PBEsol run on Sm6MoTe2 [P-62m] finished: Eg (PBEsol, f bands excluded, Hubbard-I valence) = 0.0 eV
PBEsol run on EuSb2O4Cl [P4/mmm] finished: Eg (PBEsol, f bands excluded, Hubbard-I valence) = 0.7 eV
PBEsol run on Sm7Cd6Si2 [Cmmm] finished: Eg (PBEsol, f bands excluded, Hubbard-I valence) = 0.0 eV
PBEsol run on Sm3InC [Pm-3m] finished: Eg (PBEsol, f bands excluded, Hubbard-I valence) = 0.0 eV
PBEsol run on monoclinic Dy2O3 finished: Eg (PBEsol, f bands excluded, Hubbard-I valence) = 3.9 eV
PBEsol run on Li3NdBi2 [P-3m1] finished: Eg (PBEsol, f bands excluded, Hubbard-I valence) = 0.0 eV
PBEsol run on SmGa3Al [I-4m2] finished: Eg (PBEsol, f bands excluded, Hubbard-I valence) = 0.0 eV
PBEsol run on EuWO4Cl [C2/m] finished: Eg (PBEsol, f bands excluded, Hubbard-I valence) = 3.1 eV
PBEsol run on NaEu2SbO6 [R3] finished: Eg (PBEsol, f bands excluded, Hubbard-I valence) = 3.5 eV
PBEsol run on EuAlSiN3 [P2_1] finished: Eg (PBEsol, f bands excluded, Hubbard-I valence) = 2.9 eV